First-principles data

AuInSe2 (space group R-3m) by SevenNet-l3i5 (machine-learned potential) (remark: without LO-TO splitting) → top zone-centre optical mode 125 cm-1
Y4Au2ZnGa (space group R-3m, no. 166) by PBEsol → formation enthalpy -0.66 eV per atom
InAl4P2As3 (space group Imm2, no. 44) by PBEsol → electron effective mass 0.34 m_0
Sc2RuNi (space group P4/mmm, no. 123) by PET-OMat-S (machine-learned potential) (remark: without LO-TO splitting) → top zone-centre optical mode 300 cm-1
Hg3ZnS2Se2 (space group P3m1), +0.5% uniaxial strain along [1-100] by PBEsol → elastic strain energy 0.058 meV per atom, uniaxial stress σ (positive in tension) 0.193 GPa
Mg4Zn3CdSe8 (space group C2), +3% uniaxial strain along [001] by HSE06 → longest Se bond length in the first coordination shell 2.646 angstrom, average strain perpendicular to the loading direction -1.004 %
W4Ta3Mo9 (space group Pm-3m, no. 221), (110) plane strained biaxially by +2.4%, remaining dimensions unchanged by PBEsol → theoretical Eg 0.00 eV
Ti4InPbN2 (space group P-6m2, no. 187), -1.2% equibiaxial strain in (0001) by r2SCAN → εzz (z normal to the (0001) plane) 0.881 %
Pb3Si3N8 (space group P-6, no. 174), -0.8% equibiaxial strain in (0001) by PBEsol0 → theoretical Eg 2.03 eV
MnPdNi (space group C2/m, no. 12) by PBEsol → volume per atom 12.8 Å³/atom
FrAgCu2S2 (space group C2/c), C2/c order by LC-ωPBE (remark: doubtful: it includes the strain energy of another functional's geometry) → energy relative to the C2/m ordering with 67% unlike pairs 0.301 meV per atom
Zn2GaPN4 (space group I-4) by optB88-vdW → orientationally averaged effective hole mass (harmonic average) 1.026 m_0
Cu2MoSe4 (space group C2, no. 5) by rev-vdW-DF2 (remark: doubtful: it relaxed to a cell whose proportions differ from the given one's by over 8%) → theoretical Eg 0.00 eV
YLi2Sn2 (space group P4/nmm, no. 129) by HSEsol (remark: doubtful) → mean density of states in a window of roughly ±0.2 eV centred on EF 0.313 states/eV per atom
CO2 (space group Pbcn, no. 60), pressure: 1.5 GPa by r²SCAN+D3(BJ)-ATM (remark: doubtful) → orientationally averaged effective hole mass (harmonic average) 2.632 m_0
Ga2Al4As5P (space group P3m1) by LDA → formation enthalpy -0.43 eV per atom